## hexagonal YZnGa (#186)
PBEsol results
bulk modulus: 83 GPa

## MgMnSn (P4/nmm)
PET-OMat-S (machine-learned potential) results
bulk modulus: 38 GPa

## orthorhombic Lu3ScS3O4 (#38)
PBEsol results
bulk modulus: 111 GPa

## rhombohedral Ti2SnN (#160)
PBEsol results
bulk modulus: 160 GPa

## tetragonal TiTa2Mo5 (#139)
EAM (force field) results
bulk modulus: 223 GPa

## orthorhombic Ti2PtPdSi2 (#31)
PBEsol results
bulk modulus: 194 GPa

## Hf3S2 (I4/mmm)
rVV10 results
bulk modulus: 90 GPa

## rhombohedral Al6GaN3As4 (#160)
SevenNet-l3i5 (machine-learned potential) results
bulk modulus: 82 GPa

## Fe2CoGe (P4/mmm)
PET-OMat-S (machine-learned potential) results
bulk modulus: 151 GPa

## cubic CuAl3 (#223)
PBEsol results
bulk modulus: 95 GPa

## tetragonal Ti2SiSn (#119)
PET-OMat-S (machine-learned potential) results
bulk modulus: 118 GPa

## orthorhombic Y2PtAg (#38)
PBEsol results
bulk modulus: 92 GPa

## ilmenite-type CdSnO3
r2SCAN results
bulk modulus: 152 GPa
expt.: CdSnO3 (phase not stated): bulk modulus = 185 GPa

## InAlSe2 (R3m)
PET-OMAD-S (machine-learned potential) results
bulk modulus: 50 GPa

## Al5InSbAs5 (Cm)
MACE-MPA-0 (machine-learned potential) results
bulk modulus: 52 GPa

## tetragonal ZrNiGe (#129)
PBEsol results
bulk modulus: 159 GPa

## Ti4Si3C (Pm-3m)
HSE06 results
bulk modulus: 144 GPa

## tetragonal Y3Zn2Al (#123)
SevenNet-0 (machine-learned potential) results
bulk modulus: 61 GPa

## hexagonal Zr4AlB7 (#187)
PBEsol results
bulk modulus: 218 GPa

## tetragonal Nb3W2Al (#123)
PBEsol results
bulk modulus: 207 GPa

## tetragonal CoPb2 (#140)
PBEsol results
bulk modulus: 89 GPa

## orthorhombic Sr2AgAuCu2Si4 (#21)
r2SCAN results
bulk modulus: 90 GPa

## monoclinic In8P3As4Sb (#6)
PET-OMAD-S (machine-learned potential) results
bulk modulus: 54 GPa

## NbAgCu4 (F-43m)
PBEsol results
bulk modulus: 176 GPa

## Ca2PtSe (R-3m)
PBEsol results
bulk modulus: 55 GPa

## orthorhombic AlB3As2P2 (#42)
LDA results
bulk modulus: 129 GPa

## cubic Zr6AuAg (#200)
MACE-MPA-0 (machine-learned potential) results
bulk modulus: 120 GPa

## orthorhombic Ta2NbVN4 (#25)
PBEsol results
bulk modulus: 348 GPa

## cubic AgCuSb (#216)
PET-OMat-S (machine-learned potential) results
bulk modulus: 72 GPa

## tetragonal ZrTiSb (#129)
PET-MAD-S 1.6 (machine-learned potential) results
bulk modulus: 104 GPa

## tetragonal Ti2TaNbGe4As4 (#107)
HSE06 results
bulk modulus: 145 GPa

## orthorhombic WRhO4 (#65)
PBEsol results
bulk modulus: 263 GPa